{"compound": "V3C(010) surface", "space_group": "Pnma", "system": "9.8 Å thick film", "method": "DFT-PBEsol", "electron work function [eV]": 4.02}
{"compound": "PdNi", "system": "(001) surface slab, parent-cubic {311} orientation, with a thickness of about 9 Å", "method": "DFT-PBEsol", "electron work function [eV]": 4.99}
{"compound": "SrPdZnSn2", "system": "(100) surface slab, around 9 Å in thickness, indices relative to the ordered structure's axes, outermost Pd exchanged for Au", "method": "HSE12s+SOC", "electron work function [eV]": 4.08}
{"compound": "YAuCuSi2(100) surface", "space_group": "I-4m2", "system": "8.1 Å thick film", "method": "r²SCAN+SOC", "electron work function [eV]": 4.08}